{"compound": "antiperovskite Sc3AlC", "space_group": "Pm-3m", "method": "PBEsol", "remark": "without LO-TO splitting", "top zone-centre optical mode [1/cm]": 461}